According to r²SCAN, the As_B-Be_B associate in cubic boron arsenide (No. 216) (charge -1) (remark: such values missed their lab check, which had only other elements; one k-point can split like atoms by about 0.3 eV) has an initial-state B 1s BE shift vs. the perfect crystal (avg. of 2 atoms, 3.8 Å from defect center) of -0.38 eV, a mean B 1s BE shift vs. defect-free bulk in the initial-state approximation (2 atoms 4.5 Å from the defect centre, lower-valued of 2 groups at this distance) of -0.38 eV, a B 1s BE(defective) − BE(pristine), initial state only, 2-atom mean for the higher-valued of 2 kinds of site at 4.5 Å from the defect centre of -0.15 eV, an initial-state ΔEB(B 1s), defective minus perfect crystal, for a single atom 5.1 Å from the defect centre (lower signed value of 2 site types there) of -0.40 eV and a B 1s BE(defective) − BE(pristine), initial state only, single atom, higher-valued of 2 kinds of site at 5.1 Å from the defect centre of -0.17 eV.